Computed values

| Compound | System | Theory | Remark | Result |
|---|---|---|---|---|
| Cu2O(100) surface bearing 5.6 bridging OH groups per nm², representing the native oxide of copper | reaction Ru(tmm)(CO)3 → Ru(tmm)(CO)2* + CO (Ru(tmm)(CO)3 = tricarbonyl(trimethylenemethane)ruthenium) at a full inhibitor layer of butylphosphonic acid (bound by BuPO3H2 + OH* → PC4H10O3* + H2O; 5.6 per nm²), less one molecule per cell,, at a gas pressure of 10 Pa, in a 1.43 nm² simulation cell | transition-state theory on optB88-vdW//r2SCAN+rVV10 | not checked against measurements; a structure isn't fully relaxed; a surface atom is drawn up, over an unknown barrier; from a constrained structure, not a true saddle; the reference layer relaxed to a lower form; with estimated vibrations | Arrhenius activation energy of the reaction from the adsorbed state (250 °C) 4.02 eV; log10 of the rate constant of the reaction from the adsorbed state in s⁻¹ (250 °C) -26.3; log10 of the reaction probability per collision (250 °C) -37.0 |
| a 2-atom Ir cluster on Si(111), with one CH3 on each top Si atom | lowest form found, unreacted with the surface | r2SCAN+rVV10 | this method missed its lab check; rests on an intact structure that is metastable against reacting with the surface | energy per atom relative to the bulk metal 5.09 eV; binding energy per atom against free atoms (positive if bound) 2.49 eV |
| tetragonal polymorph of Hf0.5Zr0.5O2 (P42/nmc) with tin replacing 37.5% of the host cations | fully relaxed Sn12Hf10Zr10O64 supercell, one special quasi-random structure | LDA | the same calculation in r2SCAN+rVV10 missed its lab check; the monoclinic phase is strongly distorted | energy relative to the monoclinic phase 40.1 meV per formula unit |
| the aqueous cleavage of the B-O bond of B(OH)2-OSi(OH)3 (a cluster model of borosilicate glass) by NH2O⁻ | 3 further explicit waters, etchant at 1 mol/L, associative path | ωB97M-V/SMD//B3LYP-D4 | this method missed its lab check; the change with temperature is unreliable | Gibbs energy barrier at 80 °C (largest rise from the reactants or any minimum reached first) 45.3 kJ/mol; log10 of the Eyring rate per bond in s⁻¹ (80 °C, 1 mol/L of etchant) 6.2 |
| HfBr + Br⁺ dissociation channel of isolated HfBr2⁺ | - | ωB97M-V//ωB97X-D3(BJ) | not checked against measurements; includes a large, rough spin-orbit shift | dissociation energy at 0 K 8.66 eV |
| dissociative ionization of gas-phase InClI2 by electron impact to give InClI⁺ + I + 2e⁻ | - | r2SCAN-D4//ωB97X-D3(BJ) | not checked against measurements | thermochemical threshold energy at 0 K 10.35 eV |
| ordinary Hf–O bond in the vicinity of the interface of amorphous HfO2 on amorphous InGa3Zn2O8 | 1.7 Å into the amorphous HfO2 from interface 1, total charge 0, reaction: Hf-O + H2 → Hf-H + H-O | r2SCAN + harmonic transition-state theory | one path at one site in one model; only H's modes are counted; no tunnelling; not checked against measurements | kinetic isotope effect on the forward rate, hydrogen over deuterium (at 125 °C) 2.0; kinetic isotope effect on the forward rate, hydrogen over deuterium (at 400 °C) 1.9; kinetic isotope effect on the reverse rate, hydrogen over deuterium (at 125 °C) 3.7; kinetic isotope effect on the reverse rate, hydrogen over deuterium (at 400 °C) 2.4 |
| polar orthorhombic ZrO2 (space group Pca2_1) with 12.5% of the cations replaced by Al and 12.5% by Ta | zero external stress, one Zr24Al4Ta4O64 SQS supercell, one domain, index 1 for the long axis and 3 for the polar axis, pointing along P relative to fluorite | r²SCAN | not checked against measurements | piezoelectric constant e33 -2.15 C/m²; piezoelectric constant e31 -4.00 C/m²; piezoelectric constant e32 -2.41 C/m²; piezoelectric constant e15 -0.65 C/m²; piezoelectric constant e24 0.68 C/m² |